rev-vdW-DF2 run on NO/Ni(111) adsorption system finished: nearest surface Ni distance from adsorbate N = 1.86 Å, length of the N–O bond in the adsorbed state = 1.21 Å
rev-vdW-DF2 run on SiH3OCH(CH2N(CH3)2)(CH3)/δ-Ni2Si(100) (Ni-terminated, cell axes b < a < c) (remark: some starts fell apart, so it may be short-lived) finished: nearest surface Ni distance from adsorbate N = 2.06 Å, nearest surface Ni distance from adsorbate Si = 2.26 Å, nearest surface Ni distance from adsorbate H = 1.55 Å, r(C–C) within the adsorbate = 1.52 Å, maximum C-N bond length within the adsorbate = 1.50 Å, length of the C–O bond in the adsorbed state = 1.43 Å
RPBE run on N2 adsorbed on a bare NiAl(110) slab, undissociated, 1.08 molecules/nm² finished: minimum N-Ni distance between adsorbate N and surface Ni = 1.88 Å
rev-vdW-DF2 run on N2 on clean NiSi(010) (Pnma setting, b the shortest axis), undissociated, 0.89 molecules/nm² (remark: may include a relaxation of the slab itself; the thin slab distorts; the surface is metastable, as it has a lower form) finished: minimum N-Ni distance between adsorbate N and surface Ni = 1.88 Å